Computed values

tetragonal LaGaAl3 (100) surface in I4mm, 8.5 Å film by DFT (r2SCAN) => mean distance to the nearest neighbour 2.734 Å, distance between the film's outermost nuclei 6.737 Å, shortest distance between two atoms 2.532 Å
orthorhombic Tm2Ni2Al (100) surface in Immm, 4.1 Å film by DFT-PBEsol => mean distance to the nearest neighbour 2.470 Å, distance between the film's outermost nuclei 2.563 Å, shortest distance between two atoms 2.277 Å
tetragonal MgLaPt (100) surface in P4/nmm, 6.3 Å film by DFT (r2SCAN) => mean distance to the nearest neighbour 2.842 Å, distance between the film's outermost nuclei 4.803 Å, shortest distance between two atoms 2.734 Å
Cs4TlCl5 in I4, (110) surface, 7.6 Å film by hybrid DFT (HSE06) => mean distance to the nearest neighbour 3.302 Å, distance between the film's outermost nuclei 5.882 Å, shortest distance between two atoms 3.193 Å
Mn3FeNi2 in P4/mmm, (110) surface, 8.1 Å film by DFT-PBEsol (remark: doubtful) => mean distance to the nearest neighbour 2.387 Å, distance between the film's outermost nuclei 6.337 Å, shortest distance between two atoms 2.277 Å
Nb2C in P-3m1, (10-10) surface, 5.4 Å film by DFT-PBEsol => mean distance to the nearest neighbour 2.115 Å, distance between the film's outermost nuclei 3.980 Å, shortest distance between two atoms 2.086 Å
hexagonal Ca2PdAl3 (10-10) surface in P6_3/mmc, 14.5 Å film by DFT (r2SCAN) => mean distance to the nearest neighbour 2.855 Å, distance between the film's outermost nuclei 13.08 Å, shortest distance between two atoms 2.661 Å
monoclinic wolframite ScNbO4 (010) surface, 11.3 Å film by hybrid DFT (HSE06) => mean distance to the nearest neighbour 1.912 Å, distance between the film's outermost nuclei 10.05 Å, shortest distance between two atoms 1.839 Å
CaTlSCl in R3m, sheet, 3 layers by rev-vdW-DF2 => mean distance to the nearest neighbour 2.815 Å, height between the outermost atoms 20.74 Å, mean spacing of the layers 7.962 Å
monoclinic MnFe2Ni3 (100) surface in C2/m, 7.4 Å film by DFT (r2SCAN) => mean distance to the nearest neighbour 2.381 Å, distance between the film's outermost nuclei 6.286 Å, shortest distance between two atoms 2.291 Å
NbRh, (001)-oriented film, about 11 Å thick, with V for the outermost Nb by DFT-PBEsol => mean distance to the nearest neighbour 2.600 Å, height between the outermost atoms 8.779 Å, distance from a replaced site to the nearest atom of the rest of the film 2.507 Å
Ba4CaZn in P4/mmm, (101) surface, 8.0 Å film by DFT (r2SCAN) => mean distance to the nearest neighbour 3.546 Å, distance between the film's outermost nuclei 8.201 Å, shortest distance between two atoms 2.509 Å
tetragonal PdCuGa (100) surface in I4mm, 6.2 Å film by DFT (r2SCAN) => mean distance to the nearest neighbour 2.484 Å, distance between the film's outermost nuclei 4.596 Å, shortest distance between two atoms 2.449 Å
trigonal Cd2ZnSe3 (11-20) surface in P3m1, 4.2 Å film by hybrid DFT (HSE06) => mean distance to the nearest neighbour 2.483 Å, distance between the film's outermost nuclei 2.667 Å, shortest distance between two atoms 2.383 Å
Ni2SnSb in P-6m2, (11-20) surface, 7.8 Å film by DFT (r2SCAN) => mean distance to the nearest neighbour 2.507 Å, distance between the film's outermost nuclei 6.060 Å, shortest distance between two atoms 2.470 Å
orthorhombic Mg3S2Se (010) surface in Immm, 5.3 Å film by hybrid DFT (HSE06) => mean distance to the nearest neighbour 2.552 Å, distance between the film's outermost nuclei 3.203 Å, shortest distance between two atoms 2.509 Å
orthorhombic YAuSi (001) surface in Pnma, 3.9 Å film by DFT-PBEsol => mean distance to the nearest neighbour 2.573 Å, distance between the film's outermost nuclei 2.615 Å, shortest distance between two atoms 2.427 Å
Pd2In in Pnma, (001) surface, 16.5 Å film by DFT (r2SCAN) => mean distance to the nearest neighbour 2.718 Å, distance between the film's outermost nuclei 15.08 Å, shortest distance between two atoms 2.604 Å
monoclinic La4GaSb (100) surface in C2/c, 8.2 Å film by DFT (r2SCAN) => mean distance to the nearest neighbour 3.087 Å, distance between the film's outermost nuclei 7.224 Å, shortest distance between two atoms 2.941 Å
TiSi in Cmcm, (010) surface, 9.3 Å film by DFT (r2SCAN) => mean distance to the nearest neighbour 2.531 Å, distance between the film's outermost nuclei 6.908 Å, shortest distance between two atoms 2.514 Å
monoclinic AgCuAl (010) surface in P2_1/m, 8.8 Å film by DFT (r2SCAN) => mean distance to the nearest neighbour 2.620 Å, distance between the film's outermost nuclei 6.888 Å, shortest distance between two atoms 2.547 Å
hexagonal Ti4GaC2Se (11-20) surface in P-6m2, 6.3 Å film by DFT (r2SCAN) => mean distance to the nearest neighbour 2.182 Å, distance between the film's outermost nuclei 6.041 Å, shortest distance between two atoms 2.010 Å
rhombohedral Pt2AgB (11-20) surface in R3m, 9.1 Å film by DFT (r2SCAN) => mean distance to the nearest neighbour 2.249 Å, distance between the film's outermost nuclei 8.000 Å, shortest distance between two atoms 1.975 Å
Ag2SbF8 in C2/m, (100) surface, 10.0 Å film by DFT (r2SCAN) => mean distance to the nearest neighbour 2.005 Å, distance between the film's outermost nuclei 8.270 Å, shortest distance between two atoms 1.868 Å